Simulation summary

KAg3ZrSe2S2 (space group Cmm2, #35) (+3% (001) biaxial strain) was studied in HSE, where its theoretical electronic band gap equals 2.14 eV.